crystal	system	functional	remark	result
methyl-functionalized amorphous SiO$_{2}$ (model of SiOCH) with 2.8 Si-CH$_{3}$/nm² and 1.4 OH/nm²	reaction O-H* + benzaldehyde → O-(benzaldehyde·H)*, 1.45 nm² slab cell, gas phase at 10 Pa	transition-state theory on ωB97M-V//r²SCAN+rVV10	r2SCAN+rVV10 missed its lab check on sticking probabilities; a lower, reacted state exists; one patch of a glass that a learned potential made; the slab may have a lower form	Arrhenius activation energy for reaction from the adsorbed state (250 °C) 1.74 eV; log10 of the forward rate constant from the adsorbed state (s⁻¹) at 250 °C -4.6; decadic logarithm of the reverse reaction rate constant, k in s⁻¹, at 250 °C -1.3; log10 of the site-normalised forward rate (s⁻¹) at 250 °C, reverse step neglected -10.4
OH-terminated amorphous HfO$_{2}$ (6.7 OH nm⁻²)	reaction O-H* + HfCl4 → O-HfCl3* + HCl at a full inhibitor layer of (dimethylamino)trimethylsilane (bound by SiMe3(NMe2) + H* → SiC3H9* + C2H7N; 2.5 per nm²), 1.19 nm² slab cell, gas phase at 10 Pa	transition-state theory on HSE06-D3(BJ)//r²SCAN+rVV10	not checked against measurements; one patch of a glass that a learned potential made; with estimated vibrations	Arrhenius activation energy for reaction from the adsorbed state (250 °C) 1.02 eV; log10 of the forward rate constant from the adsorbed state (s⁻¹) at 250 °C 3.3; decadic logarithm of the reverse reaction rate constant, k in s⁻¹, at 250 °C 8.1; lg of the reactive collision probability at the surface at 250 °C -1.2
clean (110) facet of W	reaction Hf(NEtMe)4 → C12H31HfN4* + H* (by C-H scission; Hf(NEtMe)4 = tetrakis(ethylmethylamido)hafnium) at a full inhibitor layer of butanal (bound by butanal → C4H7O* + ½ H2; 4.0 per nm²), 1.48 nm² slab cell, gas phase at 10 Pa	transition-state theory on r²SCAN+rVV10	not checked against measurements; an unconfirmed saddle; with estimated vibrations	Arrhenius activation energy for reaction from the adsorbed state (250 °C) 1.82 eV; log₁₀ of the Arrhenius prefactor for the surface reaction starting from the adsorbed state, in s⁻¹, at 250 °C 9.4; log10 of the forward rate constant from the adsorbed state (s⁻¹) at 250 °C -8.1; decadic logarithm of the reverse reaction rate constant, k in s⁻¹, at 250 °C 7.7; lg of the reactive collision probability at the surface at 250 °C -22.4
non-crystalline Si$_{3}$N$_{4}$ with 4.3 surface NH$_{2}$ and 4.3 surface NH per square nanometer	reaction N-H* + Ru(EtCp)2 → N-Ru(EtCp)* + EtCpH (Ru(EtCp)2 = bis(ethylcyclopentadienyl)ruthenium) at a full inhibitor layer of butanal (bound by butanal → C4H8O*; 0.9 per nm²), 1.16 nm² slab cell, gas phase at 10 Pa	transition-state theory on r²SCAN+rVV10	not checked against measurements; its edge-sharing tetrahedra may be unusually reactive; one patch of a glass that a learned potential made; the slab has a lower form; with estimated vibrations	Arrhenius activation energy for reaction from the adsorbed state (250 °C) 2.45 eV; log₁₀ of the Arrhenius prefactor for the surface reaction starting from the adsorbed state, in s⁻¹, at 250 °C 12.9; log10 of the forward rate constant from the adsorbed state (s⁻¹) at 250 °C -10.6; decadic logarithm of the reverse reaction rate constant, k in s⁻¹, at 250 °C 6.5; k$_{B}$ T² d ln k$_{des}$/dT for the gaseous product at 250 °C 0.98 eV; log10 of the pre-exponential of the product desorption step in s⁻¹ at 250 °C 18.4